Computed values

Compound & Symmetry & System & Theory & Result \\
\hline
Hf4RhZn & P4/mmm & +3% biaxial strain in the (001) plane & DFT-r2SCAN & unit-cell edge length a 3.348 angstrom; lattice parameter c 10.46 angstrom; ρ_calc 12.49 g/cm³; mean NN distance 2.879 angstrom; minimum first-shell distance around Hf 2.853 angstrom; first-shell Hf bond distance (max.) 3.546 angstrom \\
Au-Ag-In compound Au₂Ag₃In & P6̄m2 & - & DFT-r2SCAN & calculated band gap E_g 0.00 eV \\